Task: estimate the HSE06 result for Ga_{i}-Cd_{Ga} in GaN (charge +1, spin 1/2, about Cs symmetry, nucleus: N with 3 Ga at 1.90 to 1.92 Å and 1 Cd at 2.21 Å, 2.73 Å from the atom with the most spin, mean of 2 alike) (remark: this charge is never the stable one).
Answer: net p spin on the atom (in its PAW sphere) 0.069 electrons

Q: What does HSE06 give for Sn_{Si}-Hf_{Si} in α-quartz SiO2 [P3_221] (charge -1, spin 1/2, about C1 symmetry, nucleus: O with 1 Si at 1.58 Å and 1 Sn at 2.02 Å, 2.02 Å from the atom with the most spin) (remark: a lower, rearranged state exists)?
A: The net p spin on the atom (in its PAW sphere) is 0.123 electrons.

Task: estimate the HSE06 result for V_{N}-Y_{Al} in AlN (charge -1, spin 1, about Cs symmetry, nucleus: N with 4 Al at 1.86 to 1.95 Å, 3.65 Å from the atom with the most spin, mean of 2 alike) (remark: the ground state is unsure).
Answer: net p spin on the atom (in its PAW sphere) 0.032 electrons

Task: estimate the HSE06 result for Ga_{Al}-C_{O} in alpha-Al2O3 (charge +3, spin 1/2, about C1 symmetry, nucleus: O with 1 C at 1.40 Å and 3 Al at 1.90 to 2.21 Å, 1.4 Å from the atom with the most spin).
Answer: net p spin on the atom (in its PAW sphere) 0.057 electrons

Task: estimate the HSE06 result for Y_{Ge}-P_{Ge} in α-quartz GeO2 [P3_121] (charge +1, spin 1/2, about C1 symmetry, nucleus: O with 1 Ge at 1.71 Å and 1 Y at 2.06 Å, 2.87 Å from the atom with the most spin) (remark: a lower, rearranged state exists).
Answer: net p spin on the atom (in its PAW sphere) 0.039 electrons

Task: estimate the HSE06 result for the Os_{Sn} defect in rutile SnO2 [P4_2/mnm] (charge +1, spin 3/2, about D2h symmetry, nucleus: O with 1 Os at 1.96 Å and 2 Sn at 2.11 to 2.13 Å, 1.96 Å from the atom with the most spin, mean of 4 alike).
Answer: net p spin on the atom (in its PAW sphere) 0.077 electrons

Task: estimate the HSE06 result for Nb_{Zr}-C_{O} in monoclinic ZrO2 (charge 0, spin 1/2, on the O site with 4 Zr at a mean 2.21 Å, about C1 symmetry, nucleus: O with 3 Zr at 2.05 to 2.17 Å, 2.95 Å from the atom with the most spin) (remark: this charge is never the stable one).
Answer: net p spin on the atom (in its PAW sphere) 0.016 electrons

Q: What does HSE06 give for the Cd_{Mg} defect in MgO (charge +1, spin 1/2, about D2h symmetry, nucleus: O with 5 Mg at 2.12 to 2.16 Å and 1 Cd at 2.14 Å, with the most spin, mean of 2 alike)?
A: The net p spin on the atom (in its PAW sphere) is 0.196 electrons.